AlGa$_2$ZnIr$_2$Ti$_3$ (Amm2, No. 38); optB88-vdW; mean density of states in a window of roughly ±0.2 eV centred on E$_F$: 0.774 states/eV per atom
AgMo$_3$ (Immm, No. 71); LDA; mean density of states in a window of roughly ±0.2 eV centred on E$_F$: 0.761 states/eV per atom; average v$_F$: 4.057 10⁵ m/s
Zr$_3$ScC (Pm$\bar{3}$m, No. 221); GGA-PBEsol; mean density of states in a window of roughly ±0.2 eV centred on E$_F$: 1.024 states/eV per atom; G$_H$: 65.02 GPa; Young's modulus (Voigt–Reuss–Hill average): 166.1 GPa; C$_{11}$: 220.2 GPa; C$_{12}$: 76.73 GPa; C$_{44}$: 60.90 GPa
AlGa$_2$Ca$_4$ (R$\bar{3}$m, No. 166); BEEF-vdW; mean density of states in a window of roughly ±0.2 eV centred on E$_F$: 0.612 states/eV per atom